Crystal; Case; Theory; Remark; avg. ΔBE(Ga 2p) (52 Ga sites, vs. mean Ga BE of the defect-free film) [eV]; Minimum Ga 2p core-level binding-energy shift over 52 Ga sites (relative to the Ga mean in the defect-free film) [eV]; Ga 2p BE shift vs. the defect-free film's Ga mean (highest of 52 sites occupied by Ga) [eV]; Mean Ga 2p core-level binding-energy shift over the 38 sites bonded to 3 O (relative to the Ga mean in the defect-free film) [eV]; Site-averaged gallium 2p core-electron binding energy shift (ΔCEBE) for the 7 sites bonded to 3 oxygen and 1 hydrogen atoms, relative to the gallium mean in the defect-free film [eV]; Mean Ga 2p core-level binding-energy shift over the 5 sites bonded to 4 O (relative to the Ga mean in the defect-free film) [eV]
Ga-Zn-O in the amorphous phase (Ga:Zn at. ratio 5:1); "metal with a share of the trapped electrons at an O vacancy holding one H (charge -1; with two electrons trapped on metals)"; HSE06 ΔSCF on r2SCAN geometries; "not checked against measurements; a learned potential made the glass; without the cell's charged background, about 0.2 eV higher per unit of positive charge; some sites include a lasting rearrangement of the glass"; -0.61; -1.19; -0.22; -0.61; -0.53; -0.65